| Formula | Space group | Case | Theory | Remark | Result |
|---|---|---|---|---|---|
| KSn | Cmcm | - | PBE | doubtful | average electron speed at the Fermi level 4.410 10⁵ m/s |
| β1-Ni3Si | - | -2.4% [110] uniaxial strain, lateral dimensions fixed | PBE | - | average electron speed at the Fermi level 1.672 10⁵ m/s; strain-induced change in total energy 8.039 meV atom⁻¹; uniaxial stress (tension positive) -10.05 GPa |
| TiTaAl2 | P4/mmm | - | PBEsol | doubtful | average electron speed at the Fermi level 3.839 10⁵ m/s |
| hcp Re | P63/mmc | at 10 GPa | optB88-vdW | doubtful | average electron speed at the Fermi level 5.232 10⁵ m/s |
| RuPtAgTa | F-43m | - | PBEsol | - | average electron speed at the Fermi level 4.719 10⁵ m/s; single-crystal elastic constant C11 246.8 GPa; single-crystal elastic constant C12 247.3 GPa; single-crystal elastic constant C44 127.4 GPa; polarization-averaged intraband plasma energy 2.929 eV; (ρλ)_avg over directions 34.01 10⁻¹⁶ Ω m² |
| L12 LaPd3 | Pm-3m | ε_biax = -3.6% in the (001) plane, all other strains zero | PBE | - | average electron speed at the Fermi level 7.458 10⁵ m/s |
| α-Ca | - | - | LDA | - | average electron speed at the Fermi level 3.158 10⁵ m/s |
| hexagonal YSi2 | - | - | PBEsol | doubtful | average electron speed at the Fermi level 6.583 10⁵ m/s |
| B2 WMo | Pm-3m | - | PBE | doubtful | average electron speed at the Fermi level 5.724 10⁵ m/s |
| LiAg | Pm-3m | constrained to the ScAg lattice | rSCAN | doubtful | average electron speed at the Fermi level 9.514 10⁵ m/s |
| SrSi | Cmcm | constrained to the BaSi lattice | PBEsol | doubtful | average electron speed at the Fermi level 3.686 10⁵ m/s |
| HfAu2Zn | Fm-3m | - | LDA | doubtful | average electron speed at the Fermi level 7.401 10⁵ m/s |